Relaxed structures from a DFT study of B on Si's site at the C core of the 90° Shockley partial in SiC (F-43m)

They can include metastable forms and reference structures, such as a clean host or a free molecule. Learned potentials proposed many of the starting structures, and made any amorphous part.

The defect in the dipole's cell (BC288Si287, charge -1), relaxed in r2SCAN:
576
Lattice="15.0888 -15.1411 0.0158 16.9147 15.1411 -0.0209 0 0 12.3218" pbc="T T T"
C 12.055 -10.414 0.01
Si 13.837 -9.777 0.009
C 8.443 -7.882 0.016
C 15.652 -5.362 0.004
C 20.931 -5.378 0.003
Si 6.6 -4.695 0.011
C 27.841 -2.916 0.006
C 6.524 -2.804 0.005
Si 2.872 -2.196 0.011
Si 14.042 -2.197 0
C 2.613 -0.309 0.032
C 14.295 -0.313 0.003
Si 0.808 0.321 0.003
Si 6.05 0.362 0.016
C 16.279 2.211 -0.003
C 27.268 2.158 0.005
Si 18.084 2.838 -0.007
Si 29.041 2.829 -0.007
Si 12.825 2.899 -0.001
C 18.154 4.731 0
C 23.549 4.678 0.028
C 12.866 4.765 0.005
Si 19.952 5.347 0.004
Si 25.35 5.328 0.004
Si 14.629 5.377 0.002
C 9.338 7.243 -0.004
C 19.967 7.249 0.002
C 14.635 7.255 0.005
Si 11.101 7.854 0.019
Si 16.399 7.887 -0.001
Si 21.756 7.885 0.006
C 11.08 9.714 0.046
C 16.362 9.774 -0.004
C 21.731 9.788 -0.004
Si 12.821 10.356 0.004
Si 18.125 10.407 -0.007
C 18.028 12.297 -0.015
Si 14.463 12.907 -0.018
Si 24.478 -2.325 0.146
Si 10.915 0.501 0.137
Si 23.541 2.745 0.062
C 25.05 -0.501 0.602
Si 8.814 0.506 1.165
C 26.584 -0.492 1.314
C 9.411 -2.732 1.448
C 13.052 -12.935 1.546
Si 14.813 -12.296 1.55
C 14.739 -10.406 1.548
C 20.031 -10.366 1.529
Si 16.507 -9.77 1.546
C 11.132 -7.886 1.546
C 16.493 -7.884 1.544
C 21.775 -7.88 1.535
Si 12.932 -7.253 1.547
Si 23.542 -7.28 1.543
Si 18.265 -7.247 1.542
C 12.97 -5.351 1.546
C 18.296 -5.369 1.542
C 23.534 -5.434 1.546
C 7.55 -5.297 1.547
Si 9.369 -4.661 1.507
Si 14.779 -4.728 1.543
Si 20.073 -4.748 1.538
C 20.153 -2.87 1.536
C 14.889 -2.836 1.544
Si 21.932 -2.281 1.504
Si 26.947 -2.33 1.547
Si 11.343 -2.15 1.526
Si 16.716 -2.206 1.53
C 22.169 -0.387 1.488
C 16.939 -0.319 1.525
Si 18.768 0.304 1.492
Si 30.168 0.311 1.51
C 3.26 2.229 1.532
C 13.648 2.22 1.54
C 18.963 2.196 1.527
C 8.448 2.319 1.465
Si 15.427 2.848 1.54
Si 20.802 2.787 1.526
Si 4.982 2.906 1.515
Si 10.2 2.949 1.524
C 15.495 4.736 1.542
C 20.849 4.701 1.541
C 26.244 4.666 1.539
C 10.218 4.796 1.538
Si 6.697 5.407 1.506
Si 11.988 5.383 1.544
Si 17.276 5.365 1.54
C 17.29 7.258 1.541
C 22.668 7.25 1.549
Si 13.745 7.874 1.547
Si 19.071 7.887 1.54
C 13.711 9.75 1.548
C 19.04 9.785 1.536
Si 15.459 10.395 1.536
Si 20.82 10.429 1.535
C 15.367 12.28 1.523
Si 17.105 12.929 1.523
C 16.884 14.821 1.518
Si 11.131 -9.804 1.551
Si 7.545 -7.232 1.558
Si 25.281 -4.832 1.619
C 3.823 -2.814 1.555
Si 5.609 -2.145 1.568
C 5.335 -0.257 1.613
C 11.757 -0.298 1.589
Si 3.479 0.343 1.563
Si 13.503 0.328 1.558
Si 26.265 2.724 1.551
Si 22.655 5.323 1.566
C 11.987 7.244 1.556
C 25.245 -2.99 1.701
C 24.384 2.106 1.656
Si 23.912 0.225 1.864
C 9.092 -0.276 2.892
Si 8.603 -2.103 3.021
C 29.275 -0.336 3.01
Si 21.343 0.257 3.014
Si 27.394 0.262 2.961
Si 7.577 2.95 3.013
C 7.579 4.803 3.041
C 15.714 -12.927 3.088
Si 17.464 -12.286 3.092
C 12.051 -10.422 3.088
C 17.395 -10.403 3.086
Si 13.834 -9.782 3.087
Si 19.15 -9.759 3.08
C 8.443 -7.884 3.096
C 13.825 -7.887 3.085
C 19.132 -7.889 3.082
Si 15.61 -7.255 3.084
Si 20.896 -7.27 3.078
Si 10.238 -7.231 3.083
C 15.649 -5.366 3.083
C 20.903 -5.416 3.083
C 10.259 -5.302 3.07
Si 22.669 -4.841 3.085
Si 12.085 -4.703 3.085
Si 17.438 -4.734 3.08
Si 6.652 -4.638 3.093
C 22.671 -3.018 3.076
C 27.838 -2.902 3.098
C 12.169 -2.805 3.094
C 17.541 -2.848 3.078
C 6.645 -2.669 3.091
Si 2.864 -2.199 3.088
Si 14.033 -2.191 3.088
Si 19.336 -2.227 3.07
C 2.622 -0.308 3.087
C 14.298 -0.308 3.11
C 19.547 -0.337 3.055
Si 0.819 0.322 3.07
Si 10.865 0.348 3.091
Si 16.109 0.321 3.083
C 11.014 2.238 3.059
C 16.287 2.21 3.077
C 21.66 2.151 3.096
C 27.242 2.163 3.064
C 5.822 2.351 3.067
Si 18.091 2.836 3.071
Si 29.03 2.818 3.06
Si 12.79 2.855 3.076
C 12.845 4.736 3.083
C 18.16 4.733 3.078
C 23.547 4.679 3.129
Si 25.352 5.326 3.086
Si 9.34 5.405 3.071
Si 14.618 5.362 3.082
Si 19.959 5.35 3.081
C 14.627 7.244 3.085
C 9.334 7.258 3.079
C 19.978 7.26 3.079
Si 11.103 7.852 3.1
Si 16.395 7.881 3.081
Si 21.772 7.902 3.085
C 11.085 9.703 3.126
C 16.358 9.769 3.076
C 21.762 9.828 3.075
Si 12.819 10.36 3.092
Si 18.122 10.404 3.074
C 18.023 12.294 3.064
Si 14.455 12.916 3.054
Si 6.013 0.501 3.215
Si 23.532 2.751 3.185
Si 24.349 -2.35 3.26
C 23.842 -0.515 3.731
Si 8.106 0.511 4.249
C 22.303 -0.506 4.406
C 26.73 -0.381 4.548
C 8.437 2.321 4.548
C 13.037 -12.939 4.622
Si 14.807 -12.301 4.627
C 14.734 -10.41 4.628
C 20.029 -10.364 4.63
Si 11.149 -9.782 4.629
Si 16.504 -9.774 4.626
C 11.141 -7.873 4.623
C 16.489 -7.888 4.625
C 21.776 -7.88 4.62
Si 18.261 -7.253 4.622
Si 23.544 -7.278 4.637
Si 7.544 -7.234 4.637
Si 12.937 -7.248 4.624
C 12.974 -5.352 4.621
C 18.288 -5.377 4.623
C 23.54 -5.426 4.644
C 7.55 -5.301 4.632
Si 20.064 -4.766 4.622
Si 9.366 -4.663 4.622
Si 14.78 -4.729 4.623
C 20.136 -2.894 4.619
C 3.806 -2.833 4.623
C 14.89 -2.841 4.623
C 9.404 -2.734 4.619
Si 21.908 -2.333 4.611
Si 26.95 -2.273 4.632
Si 16.707 -2.206 4.62
Si 5.574 -2.146 4.628
C 16.941 -0.32 4.62
Si 3.417 0.335 4.646
Si 13.44 0.339 4.646
Si 18.747 0.31 4.602
Si 30.148 0.308 4.57
C 3.253 2.228 4.621
C 13.637 2.221 4.62
C 18.95 2.202 4.617
Si 15.425 2.845 4.617
Si 20.779 2.811 4.622
Si 26.337 2.803 4.638
Si 4.978 2.91 4.619
Si 10.193 2.905 4.597
C 15.493 4.734 4.621
C 20.841 4.715 4.627
C 26.279 4.711 4.622
C 10.213 4.771 4.608
Si 22.648 5.336 4.649
Si 6.698 5.403 4.593
Si 11.982 5.373 4.625
Si 17.276 5.362 4.619
C 11.983 7.238 4.637
C 17.289 7.254 4.62
C 22.665 7.257 4.63
Si 13.744 7.869 4.626
Si 19.07 7.882 4.62
C 13.711 9.743 4.627
C 19.036 9.777 4.613
Si 15.457 10.396 4.615
Si 20.814 10.42 4.613
C 15.363 12.286 4.601
Si 17.104 12.93 4.601
C 16.886 14.823 4.583
Si 25.294 -4.823 4.683
C 25.27 -2.973 4.74
Si 11.3 -2.153 4.65
C 5.162 -0.283 4.681
C 11.576 -0.269 4.694
C 24.557 2.14 4.742
Si 24.982 0.254 4.957
C 7.824 -0.284 5.96
Si 8.32 -2.137 6.093
C 19.635 -0.34 6.102
C 29.358 -0.34 6.126
Si 21.516 0.248 6.054
Si 27.561 0.261 6.082
C 21.692 2.151 6.139
C 5.873 2.256 6.144
Si 7.587 2.936 6.101
C 7.578 4.791 6.127
Si 9.342 5.393 6.148
C 18.028 12.297 6.145
Si 14.461 12.906 6.144
C 15.708 -12.927 6.17
Si 17.457 -12.285 6.172
C 12.054 -10.415 6.171
C 17.394 -10.398 6.168
Si 13.836 -9.778 6.17
Si 19.148 -9.741 6.162
C 8.443 -7.882 6.177
C 13.824 -7.883 6.167
C 19.137 -7.87 6.163
Si 15.61 -7.253 6.166
Si 20.907 -7.251 6.162
Si 10.242 -7.241 6.164
C 15.647 -5.364 6.165
C 20.926 -5.382 6.166
C 10.273 -5.327 6.15
Si 22.698 -4.782 6.188
Si 6.601 -4.696 6.172
Si 12.094 -4.715 6.162
Si 17.438 -4.733 6.164
C 22.747 -2.901 6.198
C 27.836 -2.916 6.171
C 6.524 -2.804 6.166
C 12.199 -2.823 6.161
C 17.543 -2.846 6.161
Si 2.871 -2.197 6.171
Si 14.042 -2.198 6.164
Si 19.346 -2.224 6.157
C 2.613 -0.309 6.193
C 14.295 -0.314 6.164
Si 0.807 0.321 6.164
Si 16.097 0.32 6.152
Si 6.05 0.361 6.177
C 16.279 2.21 6.159
C 27.267 2.157 6.167
C 11.071 2.347 6.152
Si 23.544 2.748 6.23
Si 18.084 2.838 6.156
Si 29.041 2.828 6.154
Si 12.825 2.899 6.16
C 18.154 4.731 6.162
C 23.55 4.679 6.19
C 12.866 4.765 6.165
Si 19.953 5.347 6.168
Si 25.351 5.329 6.166
Si 14.629 5.377 6.163
C 9.336 7.247 6.16
C 19.968 7.249 6.164
C 14.635 7.255 6.166
Si 11.099 7.856 6.181
Si 16.399 7.886 6.16
Si 21.756 7.884 6.168
C 11.076 9.717 6.21
C 16.361 9.774 6.156
C 21.731 9.788 6.157
Si 12.82 10.357 6.167
Si 18.125 10.407 6.153
Si 24.513 -2.326 6.339
Si 10.915 0.502 6.298
C 25.051 -0.5 6.77
Si 8.814 0.506 7.325
C 26.586 -0.493 7.478
C 9.411 -2.732 7.609
C 8.448 2.319 7.626
C 13.052 -12.935 7.707
Si 14.813 -12.296 7.711
C 14.738 -10.406 7.709
C 20.031 -10.367 7.691
Si 11.131 -9.805 7.713
Si 16.507 -9.77 7.708
C 11.131 -7.886 7.707
C 16.493 -7.885 7.706
C 21.775 -7.881 7.699
Si 12.932 -7.253 7.709
Si 23.541 -7.28 7.716
Si 7.545 -7.233 7.72
Si 18.264 -7.248 7.705
C 12.97 -5.351 7.708
C 18.294 -5.369 7.704
C 23.533 -5.432 7.731
C 7.55 -5.297 7.708
Si 9.369 -4.661 7.669
Si 14.779 -4.728 7.708
Si 20.072 -4.75 7.71
C 20.151 -2.871 7.7
C 3.823 -2.814 7.716
C 14.888 -2.836 7.71
Si 26.946 -2.331 7.723
Si 11.342 -2.151 7.687
Si 16.715 -2.206 7.707
Si 5.609 -2.145 7.728
C 22.169 -0.391 7.651
C 11.757 -0.298 7.749
C 16.938 -0.318 7.687
Si 3.479 0.343 7.724
Si 13.503 0.328 7.719
Si 18.768 0.305 7.663
Si 30.169 0.311 7.672
C 3.26 2.228 7.694
C 13.648 2.22 7.701
C 18.963 2.196 7.69
Si 26.264 2.722 7.714
Si 15.427 2.848 7.701
Si 20.802 2.786 7.703
Si 4.982 2.905 7.677
Si 10.2 2.949 7.684
C 15.495 4.736 7.702
C 20.849 4.7 7.707
C 26.244 4.665 7.7
C 10.218 4.796 7.698
Si 22.655 5.322 7.73
Si 6.697 5.406 7.668
Si 11.988 5.383 7.704
Si 17.276 5.365 7.702
C 11.987 7.244 7.716
C 17.29 7.258 7.701
C 22.668 7.25 7.71
Si 13.745 7.874 7.707
Si 19.071 7.887 7.701
C 13.711 9.749 7.709
C 19.04 9.785 7.696
Si 15.459 10.395 7.697
Si 20.82 10.429 7.696
C 15.367 12.28 7.684
Si 17.105 12.929 7.684
C 16.885 14.821 7.679
Si 25.281 -4.831 7.791
Si 21.929 -2.284 7.76
C 5.335 -0.257 7.774
C 24.384 2.101 7.82
C 25.243 -2.992 7.891
Si 23.909 0.214 8.046
C 9.092 -0.276 9.053
Si 27.394 0.262 9.124
C 15.714 -12.927 9.249
C 12.051 -10.422 9.249
C 17.396 -10.402 9.247
Si 13.835 -9.781 9.248
Si 19.15 -9.757 9.242
C 13.826 -7.886 9.247
C 19.133 -7.887 9.243
Si 15.613 -7.253 9.246
Si 20.897 -7.265 9.242
Si 10.237 -7.231 9.245
C 15.652 -5.365 9.245
C 20.904 -5.417 9.246
C 10.258 -5.302 9.231
Si 12.085 -4.703 9.247
Si 17.445 -4.729 9.247
C 17.558 -2.846 9.247
Si 2.864 -2.199 9.249
Si 8.602 -2.103 9.181
C 2.622 -0.308 9.248
C 19.545 -0.336 9.216
C 29.275 -0.336 9.172
Si 21.351 0.22 9.206
Si 0.82 0.322 9.231
Si 16.109 0.321 9.246
C 11.014 2.238 9.22
C 16.286 2.211 9.238
C 27.244 2.163 9.226
C 5.822 2.351 9.228
Si 18.091 2.836 9.235
Si 29.03 2.818 9.221
Si 7.578 2.949 9.175
Si 12.79 2.855 9.236
C 12.846 4.735 9.243
C 18.16 4.733 9.239
C 7.579 4.802 9.202
Si 25.351 5.324 9.248
Si 9.341 5.403 9.234
Si 14.618 5.362 9.242
Si 19.959 5.35 9.245
C 14.628 7.244 9.245
C 9.337 7.254 9.243
C 19.977 7.26 9.241
Si 16.395 7.881 9.241
Si 21.771 7.902 9.246
C 16.358 9.769 9.237
C 21.762 9.828 9.236
Si 18.122 10.405 9.234
C 18.023 12.294 9.225
Si 14.458 12.916 9.216
Si 17.464 -12.285 9.253
C 8.443 -7.885 9.257
Si 22.658 -4.806 9.274
Si 6.652 -4.638 9.254
C 27.844 -2.903 9.263
C 12.168 -2.805 9.256
C 6.645 -2.669 9.252
Si 14.033 -2.191 9.252
Si 19.375 -2.228 9.267
C 14.298 -0.307 9.272
Si 10.865 0.348 9.251
C 21.667 2.133 9.267
Si 23.532 2.746 9.349
C 23.546 4.677 9.29
Si 11.104 7.85 9.262
C 11.089 9.699 9.29
Si 12.821 10.359 9.255
C 22.615 -2.986 9.35
Si 6.013 0.501 9.376
Si 24.305 -2.356 9.461
C 23.814 -0.534 9.91
Si 8.106 0.511 10.41
C 22.269 -0.641 10.57
B 21.913 -2.339 10.748
C 26.725 -0.381 10.707
Si 30.148 0.308 10.731
C 8.437 2.321 10.709
C 16.887 14.824 10.745
C 13.038 -12.938 10.783
Si 14.808 -12.3 10.788
C 14.736 -10.408 10.789
C 20.029 -10.363 10.791
Si 11.149 -9.782 10.79
Si 16.507 -9.77 10.787
C 11.141 -7.873 10.784
C 16.495 -7.883 10.786
C 21.778 -7.88 10.781
Si 23.544 -7.275 10.798
Si 7.544 -7.234 10.797
Si 12.938 -7.247 10.785
Si 18.269 -7.241 10.783
C 12.975 -5.351 10.782
C 18.306 -5.362 10.784
C 23.544 -5.43 10.805
C 7.55 -5.301 10.793
Si 25.294 -4.824 10.845
Si 9.366 -4.663 10.783
Si 14.783 -4.728 10.784
Si 20.091 -4.72 10.782
C 20.263 -2.852 10.776
C 3.806 -2.833 10.784
C 14.893 -2.84 10.784
C 9.403 -2.734 10.779
Si 26.947 -2.274 10.792
Si 11.299 -2.153 10.811
Si 16.716 -2.206 10.781
Si 5.574 -2.146 10.789
C 5.162 -0.283 10.842
C 16.941 -0.319 10.781
Si 3.417 0.335 10.807
Si 13.439 0.34 10.807
Si 18.75 0.308 10.764
C 3.253 2.229 10.782
C 13.636 2.222 10.781
C 18.95 2.202 10.778
Si 15.425 2.845 10.777
Si 20.783 2.802 10.784
Si 26.336 2.802 10.799
Si 4.978 2.911 10.78
Si 10.194 2.903 10.758
C 15.493 4.734 10.782
C 20.841 4.712 10.788
C 26.28 4.71 10.783
C 10.214 4.768 10.769
Si 22.647 5.335 10.81
Si 6.698 5.405 10.754
Si 11.982 5.372 10.786
Si 17.276 5.362 10.78
C 11.986 7.236 10.798
C 17.289 7.254 10.781
C 22.665 7.257 10.791
Si 13.745 7.868 10.787
Si 19.07 7.883 10.781
C 13.714 9.741 10.788
C 19.036 9.778 10.774
Si 15.458 10.396 10.776
Si 20.814 10.42 10.774
C 15.366 12.286 10.762
Si 17.106 12.931 10.762
C 25.278 -2.978 10.902
C 11.575 -0.268 10.855
C 24.559 2.138 10.901
Si 24.968 0.246 11.112
C 7.825 -0.284 12.121
C 22.705 -2.863 12.245
Si 21.522 0.201 12.179
Si 27.557 0.262 12.239
C 15.708 -12.927 12.331
Si 17.457 -12.284 12.332
C 17.395 -10.397 12.328
Si 19.149 -9.738 12.322
C 13.826 -7.882 12.327
C 19.139 -7.867 12.323
Si 15.613 -7.251 12.326
Si 10.242 -7.241 12.325
Si 20.909 -7.243 12.319
C 10.273 -5.327 12.311
Si 12.094 -4.714 12.322
Si 17.446 -4.728 12.319
Si 22.692 -4.739 12.32
C 12.199 -2.823 12.321
C 17.564 -2.844 12.314
Si 19.39 -2.225 12.281
Si 8.32 -2.137 12.253
C 19.634 -0.339 12.265
C 29.356 -0.339 12.286
Si 16.098 0.321 12.312
C 21.697 2.133 12.292
C 5.873 2.256 12.305
C 11.071 2.347 12.314
Si 7.587 2.936 12.262
C 7.578 4.79 12.288
Si 9.343 5.391 12.308
